Computed values

gas-phase dissociative electron attachment e⁻ + Ge(vinyl)2 → Ge(vinyl) + C2H3⁻ by ωB97M-V//ωB97X-D3(BJ) (remark: not checked against measurements) => thermochemical threshold at 0 K 2.52 eV
gas-phase dissociative electron attachment e⁻ + PMe2(NEt2) → PMe2 + NEt2⁻ by PBE0-D3(BJ)//ωB97X-D3(BJ) (remark: not checked against measurements) => thermochemical threshold at 0 K 2.18 eV
gas-phase SiH3⁺ formation via e⁻ + B(SiH3)2 → B(SiH3) + SiH3⁺ + 2e⁻ by r²SCAN-D4//ωB97X-D3(BJ) (remark: not checked against measurements; a structure keeps a stray imaginary mode) => thermochemical threshold at 0 K 11.73 eV
O⁺ fragment ion production via e⁻ + CrOBr → CrBr + O⁺ + 2e⁻ in the gas phase by r²SCAN-D4//ωB97X-D3(BJ) (remark: not checked against measurements) => thermochemical threshold at 0 K 18.88 eV
gas-phase dissociative electron attachment e⁻ + ZnMe(NEtMe) → ZnMe + NEtMe⁻ by r²SCAN-D4//ωB97X-D3(BJ) (remark: not checked against measurements) => thermochemical threshold at 0 K 2.30 eV
gas-phase dissociative ionization e⁻ + SnEtCl3 → SnEtCl2 + Cl⁺ + 2 e⁻ by r²SCAN-D4//ωB97X-D3(BJ) (remark: not checked against measurements) => thermochemical threshold at 0 K 16.68 eV
gas-phase dissociative electron attachment e⁻ + SnMe3(CF3) → SnMe2(CF3)⁻ + CH3 by r²SCAN-D4//ωB97X-D3(BJ) (remark: not checked against measurements) => thermochemical threshold at 0 K 0.44 eV
gas-phase ion-pair formation e⁻ + NEt3 → CH3CH2N(CH2)CH2CH3⁺ + CH3⁻ + e⁻, parent molecule: triethylamine by CCSD(T)//ωB97X-D3(BJ) (remark: not checked against measurements) => thermochemical threshold at 0 K 8.54 eV
non-resonant production of the Se⁺/Cl⁻ ion pair by electron impact on gaseous SeCl by PBE0-D3(BJ)//ωB97X-D3(BJ) (remark: not checked against measurements) => thermochemical threshold at 0 K 9.02 eV
electron-induced heterolysis SiF(OH) → SiF⁺ + OH⁻ in the gas phase by B2GP-PLYP-D3(BJ)//ωB97X-D3(BJ) (remark: not checked against measurements) => thermochemical threshold at 0 K 11.05 eV
gas-phase CO⁺ formation via e⁻ + MnH(CO)2 → MnH(CO) + CO⁺ + 2e⁻ by CCSD(T)//ωB97X-D3(BJ) (remark: not checked against measurements; a ground state's spin is unsure; spin-contaminated) => thermochemical threshold at 0 K 14.65 eV
electron-induced heterolysis Ti(NH2)2 → Ti(NH2)⁺ + NH2⁻ in the gas phase by r²SCAN-D4//ωB97X-D3(BJ) (remark: not checked against measurements) => thermochemical threshold at 0 K 9.83 eV
gas-phase dissociative ionization e⁻ + AlMe2(PH3) → AlMe(PH3)⁺ + CH3 + 2 e⁻ by CCSD(T)//ωB97X-D3(BJ) (remark: not checked against measurements) => thermochemical threshold at 0 K 8.83 eV
F⁺ fragment ion production via e⁻ + BF(OH) → B(OH) + F⁺ + 2e⁻ in the gas phase by B2GP-PLYP-D3(BJ)//ωB97X-D3(BJ) (remark: not checked against measurements) => thermochemical threshold at 0 K 22.51 eV
gas-phase ion-pair formation e⁻ + Li(Me-amd) → Li⁺ + Me-amd⁻ + e⁻, Me-amd: N,N'-dimethylacetamidinato by B2GP-PLYP-D3(BJ)//ωB97X-D3(BJ) (remark: not checked against measurements) => thermochemical threshold at 0 K 7.53 eV
the gas-phase dissociative ionization e⁻ + MoF(NH2) → Mo(NH2)⁺ + F + 2 e⁻ by ωB97M-V//ωB97X-D3(BJ) (remark: not checked against measurements) => thermochemical threshold at 0 K 12.33 eV
formation of C3H5⁻ (allyl anion) and neutral Sr by DEA to gaseous Sr(allyl) by ωB97M-V//ωB97X-D3(BJ) (remark: not checked against measurements) => thermochemical threshold at 0 K 0.96 eV
dissociative electron capture by gaseous CrOCl to give CrO⁻ and atomic chlorine by PBE0-D3(BJ)//ωB97X-D3(BJ) (remark: not checked against measurements; a ground state's spin is unsure) => thermochemical threshold at 0 K 3.10 eV
the gas-phase dissociative electron attachment e⁻ + AlMe(NH3) → Al(NH3)⁻ (as loosely held pieces) + CH3 by ωB97M-V//ωB97X-D3(BJ) (remark: not checked against measurements) => thermochemical threshold at 0 K 3.01 eV
the gas-phase dissociative ionization e⁻ + CoCl2(NH3) → CoCl(NH3) + Cl⁺ + 2 e⁻ by CCSD(T)//ωB97X-D3(BJ) (remark: not checked against measurements) => thermochemical threshold at 0 K 16.56 eV
gas-phase dissociative ionization e⁻ + SiMe2(SiH3) → SiMe2 + SiH3⁺ + 2 e⁻ by B2GP-PLYP-D3(BJ)//ωB97X-D3(BJ) (remark: not checked against measurements) => thermochemical threshold at 0 K 10.33 eV
gas-phase ion-pair formation e⁻ + CH2FCN → CH2FC⁻ (as loosely held pieces) + N⁺ + e⁻, parent molecule: fluoroacetonitrile by r²SCAN-D4//ωB97X-D3(BJ) (remark: not checked against measurements) => thermochemical threshold at 0 K 19.07 eV
gas-phase electron-impact dissociative ionization e + RuF(CO)4 → RuF(CO)3⁺ + CO + 2e by B2GP-PLYP-D3(BJ)//ωB97X-D3(BJ) (remark: not checked against measurements) => thermochemical threshold at 0 K 9.25 eV
gas-phase dissociative ionization e⁻ + CuCl(NCMe) → CuCl⁺ + MeCN + 2 e⁻, NCMe: acetonitrile by PBE0-D3(BJ)//ωB97X-D3(BJ) (remark: not checked against measurements) => thermochemical threshold at 0 K 11.76 eV
H⁺ fragment ion production via e⁻ + InH3(C2H4) → InH2(C2H4) + H⁺ + 2e⁻ in the gas phase by CCSD(T)//ωB97X-D3(BJ) (remark: not checked against measurements) => thermochemical threshold at 0 K 16.63 eV
gas-phase dissociative electron attachment e⁻ + 4-MeOC6H4NH2 → C6H6NO (SMILES Nc1ccc([O])cc1) + CH3⁻, parent molecule: 4-methoxyaniline by r²SCAN-D4//ωB97X-D3(BJ) (remark: not checked against measurements) => thermochemical threshold at 0 K 2.19 eV
gas-phase NCO⁺ formation via e⁻ + MoF5(NCO) → MoF5 + NCO⁺ + 2e⁻ by r²SCAN-D4//ωB97X-D3(BJ) (remark: not checked against measurements) => thermochemical threshold at 0 K 14.57 eV
gas-phase dissociative ionization e⁻ + GeMe3(SiCl3) → GeMe2(SiCl3) + CH3⁺ + 2 e⁻ by B2GP-PLYP-D3(BJ)//ωB97X-D3(BJ) (remark: not checked against measurements) => thermochemical threshold at 0 K 13.07 eV
the gas-phase dissociative electron attachment e⁻ + InH3(PMe3) → InH2(PMe3) + H⁻ by PBE0-D3(BJ)//ωB97X-D3(BJ) (remark: not checked against measurements) => thermochemical threshold at 0 K 2.41 eV
electron-induced dipolar dissociation of gaseous SnH(OH)3 into H⁻ and Sn(OH)3⁺ by r²SCAN-D4//ωB97X-D3(BJ) (remark: not checked against measurements) => thermochemical threshold at 0 K 10.33 eV
the gas-phase ion-pair formation e⁻ + InCl2(Me-amd) → InCl2⁻ + Me-amd⁺ (rearranged) + e⁻, Me-amd: N,N'-dimethylacetamidinato by B2GP-PLYP-D3(BJ)//ωB97X-D3(BJ) (remark: not checked against measurements) => thermochemical threshold at 0 K 8.42 eV
electron-impact dissociative attachment of CF3CHFCHF2 gas forming CF3CHFCHF and F⁻, parent molecule: 1,1,1,2,3,3-hexafluoropropane by ωB97M-V//ωB97X-D3(BJ) (remark: not checked against measurements) => thermochemical threshold at 0 K 1.65 eV